Calculated properties

PBEsol gives RuCoSi [P6̄2m] an a of 6.707 Å and a c of 2.770 Å.

vdW-DF-cx gives the (112̄0) facet of nickeline (NiAs) [P6₃/mmc] (thickness t = 3.6 Å) a density of states N(E) averaged over approximately E_F ± 0.4 eV of 0.550 states/eV per atom.

PBE predicts that a sheet of SnGe3S4 (remark: doubtful) has an IP of 5.1 eV.

PET-OMAD-S (machine-learned potential) predicts that TiTa₂W₃ [P2/m] has a G_VRH of 54.47 GPa, an E_Hill of 150.7 GPa, an isotropic Poisson ratio (VRH) of 0.384, a polycrystalline longitudinal elastic wave velocity v_l of 4.196 km/s, a S-wave velocity of the polycrystalline material of 1.823 km/s and an elastic Debye temperature θ_D of 242.1 K.